{"formula": "CSi5", "sg": "P-6m2", "case": "neutral antisite silicon on the carbon sublattice (SiC), 36-atom cell, C-rich", "xc": "LAK", "remark": "doubtful: it includes the strain energy of another functional's geometry", "defect formation enthalpy ΔH_f [eV]": -1.9}
{"formula": "rock-salt ZrN", "sg": "Fm-3m", "case": "neutral Zr vacancy, 32-atom cell, Zr-rich", "xc": "PBEsol", "remark": "doubtful", "defect formation enthalpy ΔH_f [eV]": 3.6}
{"formula": "Th2Ga", "sg": "I4/mcm", "case": "neutral thorium vacancy defect (VTh), 24-atom cell, Th-rich", "xc": "r2SCAN", "defect formation enthalpy ΔH_f [eV]": 3.1}
{"formula": "HgZn7S6Se2", "sg": "Cm", "case": "neutral S vacancy (site 6 of 6), 32-atom cell, from the pure elements", "xc": "PBE", "defect formation enthalpy ΔH_f [eV]": 3.4}
{"formula": "ordered Zn0.5Hg0.5S0.5Te0.5", "sg": "P3m1", "case": "neutral tellurium vacancy defect (VTe), 36-atom cell, from the pure elements", "xc": "PBE", "defect formation enthalpy ΔH_f [eV]": 1.5}
{"formula": "ordered SnS1.75Se0.25", "sg": "P1", "case": "neutral sulfur vacancy defect (VS) (site 3 of 7), 24-atom cell, from the pure elements", "xc": "LDA", "defect formation enthalpy ΔH_f [eV]": 1.8}
{"formula": "Be5Zr", "sg": "P6/mmm", "case": "neutral beryllium vacancy defect (VBe) (8-fold site), 54-atom cell, Zr-rich", "xc": "PBE", "defect formation enthalpy ΔH_f [eV]": 2.2}
{"formula": "WCrSi4", "sg": "C2/m", "case": "neutral Cr vacancy, 36-atom cell, from the pure elements", "xc": "r2SCAN", "remark": "doubtful: it includes the strain energy of another functional's geometry", "defect formation enthalpy ΔH_f [eV]": 3.1}
{"formula": "ordered Mg0.5Zn0.5O", "sg": "Pmc2_1", "case": "neutral oxygen vacancy defect (VO) (site 1 of 2), 32-atom cell, from the pure elements", "xc": "MACE-MPA-0+D3(BJ) (machine-learned potential)", "defect formation enthalpy ΔH_f [eV]": 5.4}
{"formula": "defect chalcopyrite ZnAl2Se4", "case": "neutral aluminum vacancy defect (VAl) (site 1 of 2), 35-atom cell, from the pure elements", "xc": "PBE", "defect formation enthalpy ΔH_f [eV]": 3.8}
{"formula": "ordered Cd0.5Zn0.5Se0.5Te0.5", "sg": "P3m1", "case": "neutral zinc vacancy defect (VZn), 36-atom cell, from the pure elements", "xc": "PBE", "remark": "doubtful: it includes the strain energy of another functional's geometry", "defect formation enthalpy ΔH_f [eV]": 2.2}
{"formula": "NbWTi2O8", "sg": "Cm", "case": "neutral fluorine interstitial (F_i), 36-atom cell, from the pure elements", "xc": "PBEsol", "defect formation enthalpy ΔH_f [eV]": -1.6}